Simulation summary

1. rock salt NaCl [No. 225], +1% uniaxial strain along [001]: GGA-PBEsol D_calc 2.202 g/cc, average nearest-neighbor distance ⟨dNN⟩ 2.793 Å, minimum distance from Cl to its nearest neighbors 2.793 Å, first-shell Cl bond distance (max.) 2.825 Å, mean strain normal to the load axis -0.164 % [measured: unstrained NaCl (rock salt, Fm-3m): density = 2.165 g/cm³]
2. AlCu [Imma]: GGA-PBE D_calc 5.463 g/cc, average nearest-neighbor distance ⟨dNN⟩ 2.588 Å, lattice parameter along the a axis 5.526 Å, unit-cell parameter b 7.696 Å, cell length c 5.177 Å [measured: AlCu (η, C2/m): density = 5.31 g/cm³]
3. zinc blende SnGe: GGA-PBE D_calc 5.318 g/cc, average nearest-neighbor distance ⟨dNN⟩ 2.687 Å, lattice parameter along the a axis 6.206 Å, shortest interatomic distance involving Sn 2.687 Å
4. MnCoSn2 [No. 10]: GGA-PBEsol D_calc 8.442 g/cc, average nearest-neighbor distance ⟨dNN⟩ 2.597 Å, lattice parameter along the a axis 5.237 Å, unit-cell parameter b 4.352 Å, cell length c 9.097 Å, angle β between the conventional lattice vectors a and c 91.24 deg
5. hcp Cu: GGA-PBEsol D_calc 9.206 g/cc, average nearest-neighbor distance ⟨dNN⟩ 2.522 Å, lattice parameter along the a axis 2.522 Å, cell length c 4.163 Å, shortest interatomic distance involving Cu 2.522 Å [measured: Cu (phase not stated): density = 8.96 g/cm³ (cubic)]
6. Al2TaNbO8 [No. 119]: LDA D_calc 6.065 g/cc, average nearest-neighbor distance ⟨dNN⟩ 1.770 Å, lattice parameter along the a axis 6.364 Å, cell length c 6.162 Å, average nearest-neighbor distance at the 4-coordinate Al site 1.724 Å
7. Mg2TiZrO6 [No. 146]: GGA-PBEsol D_calc 4.347 g/cc, average nearest-neighbor distance ⟨dNN⟩ 1.969 Å, lattice parameter along the a axis 5.194 Å, cell length c 13.91 Å, average nearest-neighbor distance at the 6-coordinate Zr site 2.106 Å
8. GaVCGe [No. 160]: GGA-PBEsol D_calc 5.631 g/cc, average nearest-neighbor distance ⟨dNN⟩ 2.018 Å, lattice parameter along the a axis 3.217 Å, cell length c 20.27 Å, average nearest-neighbor distance at the 3-coordinate Ga site 1.945 Å
9. thiospinel ZnCr2S4, -0.8% biaxial strain in the (001) plane: GGA-PBE D_calc 3.948 g/cc, average nearest-neighbor distance ⟨dNN⟩ 2.361 Å, minimum distance from Cr to its nearest neighbors 2.399 Å, first-shell Cr bond distance (max.) 2.409 Å, strain perpendicular to the (001) plane 0.799 % [measured: unstrained ZnCr2S4 (kalininite, Fd-3m): density = 4.04 g/cm³]
10. Pb3ZrSn2O9 [P4mm]: GGA-PBEsol D_calc 8.684 g/cc, average nearest-neighbor distance ⟨dNN⟩ 2.138 Å, lattice parameter along the a axis 4.104 Å, cell length c 12.42 Å
11. BaCaHf2O6 [No. 123]: GGA-PBEsol D_calc 7.552 g/cc, average nearest-neighbor distance ⟨dNN⟩ 2.209 Å, lattice parameter along the a axis 4.108 Å, cell length c 8.213 Å, average nearest-neighbor distance at the 6-coordinate Hf site 2.054 Å
12. Na3InF6 [No. 225]: r²SCAN D_calc 3.333 g/cc, average nearest-neighbor distance ⟨dNN⟩ 2.249 Å, lattice parameter along the a axis 8.403 Å, average nearest-neighbor distance at the 6-coordinate In site 2.058 Å
13. CuHg3 [No. 194]: GGA-PBEsol D_calc 14.37 g/cc, average nearest-neighbor distance ⟨dNN⟩ 2.819 Å, lattice parameter along the a axis 6.316 Å, cell length c 4.452 Å, shortest interatomic distance involving Hg 2.819 Å
14. AuAlTe2 [No. 187]: PBE+D3(BJ) D_calc 6.257 g/cc, average nearest-neighbor distance ⟨dNN⟩ 2.682 Å, lattice parameter along the a axis 4.538 Å, cell length c 21.39 Å, avg. 1NN shell distance (Al site) 2.732 Å
15. LiHgSnSb2 [P-4m2]: GGA-PBE D_calc 5.990 g/cc, average nearest-neighbor distance ⟨dNN⟩ 2.952 Å, lattice parameter along the a axis 4.980 Å, cell length c 6.368 Å, average nearest-neighbor distance at the 4-coordinate Hg site 2.936 Å
16. CoPd3Ni2Si3 [No. 119]: r²SCAN D_calc 7.527 g/cc, average nearest-neighbor distance ⟨dNN⟩ 2.394 Å, lattice parameter along the a axis 3.926 Å, cell length c 16.60 Å, average nearest-neighbor distance at the 4-coordinate Pd site 2.401 Å
17. TiSeTe [No. 187]: PBE+D3(BJ) D_calc 6.049 g/cc, average nearest-neighbor distance ⟨dNN⟩ 2.668 Å, lattice parameter along the a axis 3.533 Å, cell length c 12.92 Å, average nearest-neighbor distance at the 6-coordinate Ti site 2.668 Å [measured: TiSeTe (CdI2 type, P-3m1): density = 5.79 g/cm³ (X-ray diffraction)]
18. Fe3SSe2 [No. 156]: GGA-PBE D_calc 4.958 g/cc, average nearest-neighbor distance ⟨dNN⟩ 2.291 Å, lattice parameter along the a axis 3.707 Å, cell length c 20.12 Å, avg. 1NN shell distance (Fe site) 2.324 Å
19. Cd2AsCl [No. 160], at 2 GPa: GGA-PBE D_calc 4.832 g/cc, average nearest-neighbor distance ⟨dNN⟩ 2.607 Å, average nearest-neighbor distance at the 4-coordinate Cl site 2.831 Å
20. Ge3SiO8 [No. 47]: r²SCAN D_calc 5.780 g/cc, average nearest-neighbor distance ⟨dNN⟩ 1.844 Å
21. Sn2STe [No. 123]: GGA-PBE D_calc 5.624 g/cc, average nearest-neighbor distance ⟨dNN⟩ 3.082 Å, lattice parameter along the a axis 4.358 Å, cell length c 6.173 Å, average nearest-neighbor distance at the 6-coordinate Sn site 3.083 Å
22. Pb2ZrTiO6 [No. 123]: GGA-PBE D_calc 7.905 g/cc, average nearest-neighbor distance ⟨dNN⟩ 2.162 Å, lattice parameter along the a axis 4.101 Å, cell length c 8.111 Å, average nearest-neighbor distance at the 6-coordinate Zr site 2.079 Å
23. BaCaSn2O6 [No. 123]: GGA-PBEsol D_calc 6.253 g/cc, average nearest-neighbor distance ⟨dNN⟩ 2.194 Å, lattice parameter along the a axis 4.080 Å, cell length c 8.150 Å, average nearest-neighbor distance at the 12-coordinate Ca site 2.840 Å
24. SrPbTi2O6 [No. 99]: GGA-PBE D_calc 6.287 g/cc, average nearest-neighbor distance ⟨dNN⟩ 2.028 Å, lattice parameter along the a axis 5.535 Å, cell length c 4.195 Å, average nearest-neighbor distance at the 4-coordinate Sr site 2.637 Å